First-principles data

[HSE06+D3(BJ)] dimercury difluoride [Fm-3m]: DOS within ~0.2 eV of E_F = 0.346 states/eV per atom, ⟨v_F⟩ = 7.256 10⁵ m/s
[HSE] dithallium pentasulfide [C2/m], using the Tl2Se5 cell parameters: calculated band-gap energy = 1.14 eV [measured: unstrained Tl2S5 (phase not stated): band gap 1.5 eV]
[TPSS] Ag2SiSeTe2 [Cmc21] (remark: doubtful: it includes the strain energy of another functional's geometry): enthalpy of formation = -0.05 eV per atom
[BEEF-vdW] ScCa3NSb2 [Immm], -0.5% uniaxial strain parallel to [010]: volume per atom = 24.8 Å³/atom
[HSE06@PBE] KLaSn2O6 [I-42m], -2% biaxial strain in the (001) plane: calculated band-gap energy = 3.67 eV
[r²SCAN] Pt4Co5 [I4/mmm]: volume per atom = 13.0 Å³/atom
[PET-OMat-S (machine-learned potential)] ZnCd3Mg2S6 [P2/m], -1% uniaxial strain parallel to [001]: strain energy = 0.542 meV/atom, uniaxial stress σ (positive in tension) = -0.872 GPa
[r²SCAN] VRb2Br5 [I4mm], -1.6% uniaxial strain parallel to [001]: volume per atom = 36.4 Å³/atom
[GGA-PBEsol] Ru4WTi5 [P4/mmm], at a pressure of 8 GPa: volume per atom = 13.9 Å³/atom
[WC] GaAlNa2SSe3 [P1]: direction-averaged hole mass m_h (harmonic mean) = 0.581 mₑ
[LDA] Hg3Cd3Se5Te [P3m1]: enthalpy of formation = -0.33 eV per atom
[r²SCAN] RuNb3Hf2N6 [Amm2]: crystallographic density D_x = 10.27 g/cm³, average distance from each atom to its closest neighbor = 2.110 Å, unit-cell edge length a = 5.471 Å, length of lattice vector b = 3.035 Å, c lattice constant = 15.99 Å, mean distance d_avg of the 6 nearest atoms from the Ru site = 2.354 Å
[PET-OMat-S (machine-learned potential)] GaAl3Fe2 [C2], using the Ru2Al3Ga cell parameters: K_0 = 71 GPa
[GGA-PBEsol] BiAuOS [Cmme]: DOS within ~0.2 eV of E_F = 0.044 states/eV per atom
[HSE] Cu9Se8 [Fm-3m] (remark: doubtful: it includes the strain energy of another functional's geometry): enthalpy of formation = -0.10 eV per atom
[vdW-DF-C09] MnAu3 [I4/mmm] (remark: not the ground state): magnetization M = 1.08 μB/atom
[PET-OMat-S (machine-learned potential)] Al6NiRh3Co2 [Pm]: K_0 = 176 GPa
[PET-OMAD-S+D3(BJ) (machine-learned potential)] C28H20F4N6 [P21/m], at a pressure of 3 GPa: lowest zone-center optical phonon frequency (negative if imaginary) = -65.50 cm⁻¹
[r²SCAN] Al4Ti3 [I4/mmm]: crystallographic density D_x = 3.699 g/cm³, average distance from each atom to its closest neighbor = 2.764 Å, unit-cell edge length a = 2.970 Å, c lattice constant = 25.61 Å, mean first-shell distance at the Al site = 2.881 Å
[HSE] ZnAgTe2 [Fdd2]: DOS within ~0.4 eV of E_F = 0.492 states/eV per atom
[GGA-PBEsol] AlCo4Ti5 [P4/mmm]: DOS within ~0.2 eV of E_F = 0.974 states/eV per atom, electron spin polarization in an energy window around E_F = 12.85 %, max. atomic spin moment m_s = 0.634 μB
[HSE] Ti3C2O [C2/m]: calculated band-gap energy = 0.00 eV
[rev-vdW-DF2] LuSe2 [Pmmn], +3% uniaxial strain parallel to [100] (remark: doubtful: the cells may differ in a second way, such as a distortion that only some of them made, so their differences needn't come from the stated change): DOS within ~0.4 eV of E_F = 0.070 states/eV per atom
[DD-RSH-CAM] TiGeO4 [I-4]: calculated band-gap energy = 9.41 eV